## RhAl (rhodium aluminide) [#221], gallium diffusion via vacancies, substituting for Rh, as a complex with a vacant Rh site
PBEsol on r2SCAN geometries results
remark: the same calculation in r2SCAN missed its lab check; an upper bound
E_a for diffusion at constant c_v: 3.24 eV